Ni2MnPtO8 (space group P2/m) (300 K) was studied in r2SCAN+U, where its cubic forces at classical thermal displacements percent of harmonic equals 14, its four phonon percent of heat carrying phonons scattering equals 3 and its tunnelling percent of conductivity equals 2.
Within r2SCAN, Zn2SnO4 (space group P4122) (at 600 K) is found to have a cubic forces at classical thermal displacements percent of harmonic of 23, a four phonon percent of heat carrying phonons scattering of 13 and a tunnelling percent of conductivity of 15.
MgFeSiO4 (space group Pnma) (at 600 K) was studied in r2SCAN+U, where its cubic forces at classical thermal displacements percent of harmonic equals 20, its four phonon percent of heat carrying phonons scattering equals 11 and its tunnelling percent of conductivity equals 21.
Within r2SCAN, Ba2Mg3F10 (space group C2/m) (300 K) is found to have a cubic forces at classical thermal displacements percent of harmonic of 19, a four phonon percent of heat carrying phonons scattering of 19 and a tunnelling percent of conductivity of 41.
Within r2SCAN+rVV10, Ba3In2As4 (space group C2/m) (at 300 K) is found to have a cubic forces at classical thermal displacements percent of harmonic of 22, a four phonon percent of heat carrying phonons scattering of 10 and a tunnelling percent of conductivity of 6.
Within r2SCAN+rVV10, ordered SnSe0.5S1.5 (space group Cm) (600 K) is found to have a cubic forces at classical thermal displacements percent of harmonic of 23, a four phonon percent of heat carrying phonons scattering of 8 and a tunnelling percent of conductivity of 4.
ordered Ba0.5Sr0.5CuO2 (space group Amm2) (600 K) was studied in r2SCAN, where its cubic forces at classical thermal displacements percent of harmonic equals 27, its four phonon percent of heat carrying phonons scattering equals 19 and its tunnelling percent of conductivity equals 20.
Within r2SCAN, GeSi7O16 (space group P3121) (at 300 K) is found to have a cubic forces at classical thermal displacements percent of harmonic of 13 and a four phonon percent of heat carrying phonons scattering of 36.
Al3BC3 (space group P6_3cm) (300 K) was studied in r2SCAN, where its cubic forces at classical thermal displacements percent of harmonic equals 13, its four phonon percent of heat carrying phonons scattering equals 4 and its tunnelling percent of conductivity equals 3.
Within r2SCAN, Ag2MgSnS4 (space group I-4) (at 300 K) is found to have a cubic forces at classical thermal displacements percent of harmonic of 23, a four phonon percent of heat carrying phonons scattering of 34 and a tunnelling percent of conductivity of 16.
Within r2SCAN, ordered Ba0.75Sr0.25F2 (space group I4/mmm) (300 K) is found to have a cubic forces at classical thermal displacements percent of harmonic of 23, a four phonon percent of heat carrying phonons scattering of 7 and a tunnelling percent of conductivity of 6.
LaTiSbO6 (space group P312) (300 K) was studied in r2SCAN, where its cubic forces at classical thermal displacements percent of harmonic equals 15, its four phonon percent of heat carrying phonons scattering equals 5 and its tunnelling percent of conductivity equals 5.
Within r2SCAN, Cu3VTe3Se (space group R3m) (600 K) is found to have a cubic forces at classical thermal displacements percent of harmonic of 28, a four phonon percent of heat carrying phonons scattering of 18 and a tunnelling percent of conductivity of 3.
ordered CuGaTe1.5Se0.5 (space group C2) (300 K) was studied in r2SCAN+rVV10, where its cubic forces at classical thermal displacements percent of harmonic equals 21, its four phonon percent of heat carrying phonons scattering equals 14 and its tunnelling percent of conductivity equals 1.
Within r2SCAN+rVV10, ZnSiP (space group Cm) (at 600 K) is found to have a cubic forces at classical thermal displacements percent of harmonic of 24, a four phonon percent of heat carrying phonons scattering of 33 and a tunnelling percent of conductivity of 3.
Sm2Sn2O7 (space group Fd-3m) (600 K) was studied in r2SCAN, where its cubic forces at classical thermal displacements percent of harmonic equals 19, its four phonon percent of heat carrying phonons scattering equals 15 and its tunnelling percent of conductivity equals 23.
M'-TmTaO4 (300 K) was studied in r2SCAN, where its cubic forces at classical thermal displacements percent of harmonic equals 14, its four phonon percent of heat carrying phonons scattering equals 5 and its tunnelling percent of conductivity equals 5.
Ba3AlAs3 (space group Cmce) (600 K) was studied in r2SCAN+rVV10, where its cubic forces at classical thermal displacements percent of harmonic equals 29, its four phonon percent of heat carrying phonons scattering equals 10 and its tunnelling percent of conductivity equals 30.
Y4GeTe4 (space group C2/m) (300 K) was studied in r2SCAN+rVV10, where its cubic forces at classical thermal displacements percent of harmonic equals 18, its four phonon percent of heat carrying phonons scattering equals 5 and its tunnelling percent of conductivity equals 2.
Within r2SCAN, gamma-Li3VO4 (300 K) is found to have a cubic forces at classical thermal displacements percent of harmonic of 17, a four phonon percent of heat carrying phonons scattering of 7 and a tunnelling percent of conductivity of 5.
Within r2SCAN+U, Ba2Fe2Ti4O13 (space group C2/m) (600 K) is found to have a cubic forces at classical thermal displacements percent of harmonic of 20, a four phonon percent of heat carrying phonons scattering of 11 and a tunnelling percent of conductivity of 38.
VO2 (space group I4/m) (300 K) was studied in r2SCAN+U, where its cubic forces at classical thermal displacements percent of harmonic equals 15, its four phonon percent of heat carrying phonons scattering equals 6 and its tunnelling percent of conductivity equals 3.
Within r2SCAN+rVV10, TeSe2 (space group C2) (300 K) is found to have a cubic forces at classical thermal displacements percent of harmonic of 20, a four phonon percent of heat carrying phonons scattering of 9 and a tunnelling percent of conductivity of 2.
AlCrF6 (space group R-3) (300 K) was studied in r2SCAN+U, where its cubic forces at classical thermal displacements percent of harmonic equals 16, its four phonon percent of heat carrying phonons scattering equals 6 and its tunnelling percent of conductivity equals 2.
MnAlCrO4 spinel (space group Imma) (600 K) was studied in r2SCAN+U, where its cubic forces at classical thermal displacements percent of harmonic equals 20, its four phonon percent of heat carrying phonons scattering equals 7 and its tunnelling percent of conductivity equals 6.
Within r2SCAN, Ca2ZrO4 (space group Pbam) (at 300 K) is found to have a cubic forces at classical thermal displacements percent of harmonic of 16, a four phonon percent of heat carrying phonons scattering of 6 and a tunnelling percent of conductivity of 5.
Within r2SCAN+U, BiNi2BP2O10 (space group P2_1/m) (300 K) is found to have a cubic forces at classical thermal displacements percent of harmonic of 13, a four phonon percent of heat carrying phonons scattering of 8 and a tunnelling percent of conductivity of 12.
WTe2 (space group P-6m2) (600 K) was studied in r2SCAN+rVV10, where its cubic forces at classical thermal displacements percent of harmonic equals 20, its four phonon percent of heat carrying phonons scattering equals 7 and its tunnelling percent of conductivity equals 1.
Within r2SCAN, sanbornite (BaSi2O5) (300 K) is found to have a cubic forces at classical thermal displacements percent of harmonic of 14, a four phonon percent of heat carrying phonons scattering of 13 and a tunnelling percent of conductivity of 14.
Within r2SCAN, AgTeO4 (space group P21/c) (at 600 K) is found to have a cubic forces at classical thermal displacements percent of harmonic of 21, a four phonon percent of heat carrying phonons scattering of 7 and a tunnelling percent of conductivity of 6.
Within r2SCAN+U, BaCo2V2O8 (space group I4_1/acd) (300 K) is found to have a cubic forces at classical thermal displacements percent of harmonic of 15, a four phonon percent of heat carrying phonons scattering of 8 and a tunnelling percent of conductivity of 23.
Within r2SCAN, BaCu(TeO3)2 (space group C2/c) (600 K) is found to have a cubic forces at classical thermal displacements percent of harmonic of 26, a four phonon percent of heat carrying phonons scattering of 24 and a tunnelling percent of conductivity of 33.